DFT results

Calculations on a neutral magnesium antisite on the cadmium site (site 5 of 6) in MgCd6Se6Te (space group R3m) (42-atom cell) with r2SCAN yield an average outward movement of the atoms coordinating the defect site of -0.067 angstrom and a displacement d_max of the most displaced host atom of 0.076 angstrom. Calculations on the intermetallic WPt3 (10-10) surface (space group P63/mmc) (9.5 Å film) with PET-MAD-S 1.6 (machine-learned potential) yield a specific surface energy of 1.78 J m-2. Calculations on a neutral lanthanum antisite on the aluminum site (site 2 of 4) in intermetallic LaCu4Al8 (space group Immm) (26-atom cell) with PBEsol yield an electronic density of states near the Fermi level (within about 0.4 eV) of 0.366 states/eV per atom. With r2SCAN, we obtain for ordered Ba0.5Sr0.5ZnSn (space group P-3m1) a volume per atom of 29.9 A^3/atom.